formula  method  remark  decadic logarithm of the forward rate coefficient in s⁻¹ at 200 °C  decadic logarithm of the forward rate coefficient in s⁻¹ at 300 °C  decadic logarithm of the forward rate coefficient in s⁻¹ at 400 °C  log10 of the reverse rate constant in s⁻¹ at 300 °C, per site at unit coverages
C₂H₅_ads → C₂H₄_ads + H_ads on aluminum-terminated RuAl(100)  harmonic transition-state theory on optB88-vdW//rev-vdW-DF2  the same calculation in rev-vdW-DF2 missed its lab check on barriers  1.3  3.4  4.8  6.3